Simulation summary

[MACE-MPA-0 (machine-learned potential)] ScCdAlO4 (R3m): atomic volume = 12.1 Å3/atom